| Formula | Case | Theory | Remark | Result |
|---|---|---|---|---|
| amorphous In-Ga oxide (In:Ga = 2:1) | O atom (bonded to 2 In and 1 Ga at 1.85 to 2.12 Å), defect-free, quenched sample 4 | LAK on r2SCAN geometries | such values missed their lab check; a learned potential made the glass | quadrupole coupling C_Q of ¹⁷O 5.19 MHz |
| amorphous In-Zn oxide (In:Zn = 1:1) | O atom (bonded to 3 In and 1 Zn; 3.32 Å from the defect) at interstitial H (charge +1; as a hydroxyl; nearest metals In at 2.6 Å, In at 2.7 Å, In at 2.7 Å, In at 2.8 Å and In at 2.9 Å) | DFT (r2SCAN) | such values missed their lab check; a learned potential made the glass | quadrupole coupling C_Q of ¹⁷O -2.00 MHz; field-gradient asymmetry η 0.18 |
| non-crystalline In–Ga–Zn oxide with [In]:[Ga]:[Zn] = 1:2:1 | O atom (bonded to 3 In and 1 Ga; to 2 In and 1 Ga without the defect; 3.45 Å from the defect) at an O vacancy (charge +2; the missing O was bonded to 2 In, 1 Ga and 1 Zn; nearest metals In at 2.3 Å, In at 2.5 Å, Ga at 2.5 Å, Zn at 2.5 Å and In at 3.3 Å) | DFT (r2SCAN) | such values missed their lab check; a learned potential made the glass | quadrupole coupling C_Q of ¹⁷O 2.74 MHz; field-gradient asymmetry η 0.64 |
| amorphous indium zinc oxide with an atomic In:Zn ratio of 5:1 | O atom (bonded to 3 In and 1 Zn; 2.69 Å from the defect) at an O vacancy with one H 3.4 Å away (charge -1; as H on metal; the missing O was bonded to 3 In and 1 Zn; the metals nearest to the vacant site are In at 1.7 Å, In at 2.0 Å, In at 2.4 Å, In at 2.5 Å and Zn at 3.7 Å) | HSE06 on r2SCAN geometries | such values missed their lab check; a learned potential made the glass; the structure isn't a minimum in HSE06; it may ionize in a larger cell; metals trap two of the electrons, and in HSE06 such forms are almost never as stable as charge +1 | quadrupole coupling C_Q of ¹⁷O -1.92 MHz |
| non-crystalline In–Ga–Zn oxide with [In]:[Ga]:[Zn] = 2:3:1 | O atom (bonded to 3 In and 1 Zn; 3.40 Å from the defect) at interstitial H (charge +1; as a hydroxyl; nearest metals Ga at 2.4 Å, Ga at 2.5 Å, Ga at 2.6 Å, In at 2.8 Å and Zn at 2.8 Å) | LAK on r2SCAN geometries | such values missed their lab check; a learned potential made the glass; the sign means little, as η is near 1 | quadrupole coupling C_Q of ¹⁷O -1.77 MHz |
| non-crystalline In–Ga–Zn oxide with [In]:[Ga]:[Zn] = 3:2:1 | O atom (bonded to 3 In and 1 Ga; 3.10 Å from the defect) at an O vacancy holding one H (charge +1; as H on metal; the missing O was bonded to 4 In; nearest metals In at 2.0 Å, In at 2.2 Å, In at 2.2 Å, In at 2.3 Å and Ga at 3.3 Å) | DFT (r2SCAN) | such values missed their lab check; a learned potential made the glass; the sign means little, as η is near 1 | quadrupole coupling C_Q of ¹⁷O 2.12 MHz; field-gradient asymmetry η 0.94 |
| amorphous Ga-Zn oxide (Ga:Zn = 1:1) | O atom (bonded to 2 Ga and 2 Zn; to 1 Ga and 3 Zn without the defect; 3.33 Å from the defect) at interstitial H (charge +1; as a hydroxyl; nearest metals Zn at 2.5 Å, Ga at 2.5 Å, Ga at 2.5 Å, Ga at 2.6 Å and Zn at 2.8 Å) | DFT (r2SCAN) | such values missed their lab check; a learned potential made the glass; includes a lasting rearrangement of the glass | quadrupole coupling C_Q of ¹⁷O 2.95 MHz; field-gradient asymmetry η 0.41 |
| melt-quenched amorphous InGaZnO<sub>4</sub> (quench rate 3 K/ps) | O atom (bonded to 2 In, 1 Ga and 1 Zn; 3.78 Å from the defect) at an O vacancy (charge +2; the missing O was bonded to 2 In and 2 Zn; nearest metals Zn at 2.1 Å, In at 2.2 Å, In at 2.3 Å, Zn at 2.5 Å and Ga at 2.7 Å) | LAK on r2SCAN geometries | such values missed their lab check; a learned potential made the glass; includes a lasting rearrangement of the glass | quadrupole coupling C_Q of ¹⁷O 2.05 MHz |
| amorphous indium gallium oxide with an atomic In:Ga ratio of 1:5 | O atom (bonded to 1 In and 2 Ga; 2.94 Å from the defect) at interstitial H (charge +1; as a hydroxyl; nearest metals Ga at 2.3 Å, Ga at 2.5 Å, In at 2.5 Å, Ga at 2.6 Å and Ga at 3.0 Å) | LAK on r2SCAN geometries | such values missed their lab check; a learned potential made the glass | quadrupole coupling C_Q of ¹⁷O 5.99 MHz |
| amorphous indium zinc oxide with an atomic In:Zn ratio of 1:5 | O atom (bonded to 4 Zn at 1.92 to 2.11 Å) (the lower in coupling of 2 such), defect-free, quenched sample 6 | LAK on r2SCAN geometries | such values missed their lab check; a learned potential made the glass; the sign means little, as η is near 1 | quadrupole coupling C_Q of ¹⁷O 2.19 MHz |
| amorphous gallium zinc oxide with an atomic Ga:Zn ratio of 5:1 | O atom (bonded to 3 Ga; 3.79 Å from the defect) at interstitial H (charge -1; as a hydroxyl; nearest metals Ga at 2.3 Å, Zn at 2.4 Å, Ga at 2.6 Å, Ga at 3.1 Å and Zn at 3.2 Å) | DFT (r2SCAN) | such values missed their lab check; a learned potential made the glass; metals trap two of the electrons | quadrupole coupling C_Q of ¹⁷O 6.56 MHz; field-gradient asymmetry η 0.21 |
| amorphous In-Ga-Zn oxide (In:Ga:Zn = 5:1:6) | O atom (bonded to 3 In and 1 Zn; 3.13 Å from the defect) at an O vacancy holding two H (charge +2; as one H on metal and a hydroxyl; the missing O was bonded to 2 In and 1 Ga; nearest metals Ga at 1.8 Å, In at 2.3 Å, In at 2.4 Å, Zn at 3.4 Å and Zn at 3.7 Å) | HSE06 on r2SCAN geometries | such values missed their lab check; a learned potential made the glass | quadrupole coupling C_Q of ¹⁷O -3.00 MHz |
| amorphous In-Ga-Zn oxide (In:Ga:Zn = 2:1:3) | O atom (bonded to 3 In and 1 Zn; 2.82 Å from the defect) at interstitial H (charge -1; as H on metal; nearest metals In at 1.8 Å, Zn at 2.4 Å, Zn at 2.5 Å, In at 2.8 Å and Zn at 3.0 Å) | DFT (r2SCAN) | such values missed their lab check; a learned potential made the glass; usually not the lowest form at this charge | quadrupole coupling C_Q of ¹⁷O 2.11 MHz; field-gradient asymmetry η 0.30 |
| non-crystalline In–Ga–Zn oxide with [In]:[Ga]:[Zn] = 1:4:1 | O atom (bonded to 2 In and 1 Ga; 3.91 Å from the defect) at interstitial H (charge -1; as H on metal; nearest metals Zn at 1.8 Å, In at 1.9 Å, Ga at 2.9 Å, Zn at 2.9 Å and In at 3.1 Å) | DFT (r2SCAN) | such values missed their lab check; a learned potential made the glass; usually not the lowest form at this charge | quadrupole coupling C_Q of ¹⁷O 5.35 MHz; field-gradient asymmetry η 0.52 |
| amorphous indium gallium oxide with an atomic In:Ga ratio of 1:1 | O atom (bonded to 2 In and 1 Ga; 3.46 Å from the defect) at an O vacancy with one H 3.2 Å away (charge -1; as H on metal; the missing O was bonded to 3 In and 1 Ga; the metals nearest to the vacant site are Ga at 1.7 Å, In at 1.8 Å, In at 2.5 Å, Ga at 3.6 Å and Ga at 3.7 Å) | HSE06 on r2SCAN geometries | such values missed their lab check; a learned potential made the glass; metals trap two of the electrons, and in HSE06 such forms are almost never as stable as charge +1 | quadrupole coupling C_Q of ¹⁷O 5.63 MHz |
| amorphous gallium zinc oxide with an atomic Ga:Zn ratio of 1:5 | O atom (bonded to 1 Ga and 3 Zn; 3.21 Å from the defect) at interstitial H (charge -1; as a hydroxyl; nearest metals Zn at 2.5 Å, Zn at 2.6 Å, Zn at 2.7 Å, Zn at 2.8 Å and Zn at 2.9 Å) | HSE06 on r2SCAN geometries | such values missed their lab check; a learned potential made the glass; metals trap two of the electrons, and in HSE06 such forms are almost never as stable as charge +1; includes a lasting rearrangement of the glass | quadrupole coupling C_Q of ¹⁷O -2.10 MHz |
| amorphous indium gallium oxide with an atomic In:Ga ratio of 1:2 | O atom (bonded to 3 Ga; 2.70 Å from the defect) at interstitial H (charge -1; as a hydroxyl; nearest metals Ga at 2.4 Å, In at 2.8 Å, Ga at 2.9 Å, Ga at 3.1 Å and Ga at 3.4 Å) | DFT (r2SCAN) | such values missed their lab check; a learned potential made the glass; metals trap two of the electrons, and in HSE06 such forms are almost never as stable as charge +1 | quadrupole coupling C_Q of ¹⁷O 5.39 MHz; field-gradient asymmetry η 0.34 |
| glassy Ga<sub>2</sub>O<sub>3</sub> | O atom (bonded to 3 Ga at 1.85 to 2.05 Å), defect-free, quenched sample 8 | LAK on r2SCAN geometries | such values missed their lab check; a learned potential made the glass | quadrupole coupling C_Q of ¹⁷O 5.81 MHz |
| non-crystalline In–Ga–Zn oxide with [In]:[Ga]:[Zn] = 1:3:6 | O atom (bonded to 1 In, 1 Ga and 2 Zn; to 1 In, 1 Ga and 1 Zn without the defect; 2.96 Å from the defect) at an O vacancy (charge +2; the missing O was bonded to 1 In and 3 Zn; nearest metals Zn at 2.0 Å, Zn at 2.0 Å, In at 2.4 Å, Zn at 2.5 Å and Zn at 2.9 Å) | LAK on r2SCAN geometries | such values missed their lab check; a learned potential made the glass; the sign means little, as η is near 1 | quadrupole coupling C_Q of ¹⁷O -3.11 MHz |
| amorphous indium gallium oxide with an atomic In:Ga ratio of 3:1 | O atom (bonded to 3 In; 3.24 Å from the defect) at an O vacancy holding one H (charge +1; as H on metal; the missing O was bonded to 3 In and 1 Ga; nearest metals In at 2.1 Å, In at 2.1 Å, Ga at 2.4 Å, In at 2.6 Å and In at 3.6 Å) | HSE06 on r2SCAN geometries | such values missed their lab check; a learned potential made the glass | quadrupole coupling C_Q of ¹⁷O 5.26 MHz |
| amorphous Ga-Zn oxide (Ga:Zn = 2:1) | O atom (bonded to 2 Ga and 1 Zn; 2.45 Å from the defect) at an O vacancy with one H 2.0 Å away (charge -1; as H on metal; the missing O was bonded to 2 Ga and 2 Zn; the metals nearest to the vacant site are Ga at 1.5 Å, Zn at 1.6 Å, Ga at 2.0 Å, Zn at 2.7 Å and Zn at 2.8 Å) | DFT (r2SCAN) | such values missed their lab check; a learned potential made the glass; metals trap two of the electrons | quadrupole coupling C_Q of ¹⁷O 5.17 MHz; field-gradient asymmetry η 0.37 |
| non-crystalline In–Ga–Zn oxide with [In]:[Ga]:[Zn] = 3:1:1 | O atom (bonded to 3 In at 2.08 to 2.13 Å) (the lower in coupling of 2 such), defect-free, quenched sample 8 | LAK on r2SCAN geometries | such values missed their lab check; a learned potential made the glass | quadrupole coupling C_Q of ¹⁷O 4.50 MHz |
| amorphous In-Ga-Zn oxide (In:Ga:Zn = 1:3:2) | O atom (bonded to 3 Ga; 3.48 Å from the defect) at an O vacancy with one H 2.6 Å away (charge -1; as H on metal; the missing O was bonded to 1 Ga and 3 Zn; the metals nearest to the vacant site are Ga at 1.5 Å, Zn at 1.7 Å, Zn at 1.8 Å, Zn at 3.0 Å and Ga at 3.3 Å) | HSE06 on r2SCAN geometries | such values missed their lab check; a learned potential made the glass; metals trap two of the electrons, and in HSE06 such forms are almost never as stable as charge +1 | quadrupole coupling C_Q of ¹⁷O 5.70 MHz |
| non-crystalline In–Ga–Zn oxide with [In]:[Ga]:[Zn] = 4:1:1 | O atom (bonded to 4 In; to 3 In without the defect; 3.70 Å from the defect) at an O vacancy (charge +2; the missing O was bonded to 2 In and 1 Zn; nearest metals Zn at 1.9 Å, In at 1.9 Å, In at 2.3 Å, In at 3.1 Å and In at 3.2 Å) | DFT (r2SCAN) | such values missed their lab check; a learned potential made the glass | quadrupole coupling C_Q of ¹⁷O 2.19 MHz; field-gradient asymmetry η 0.66 |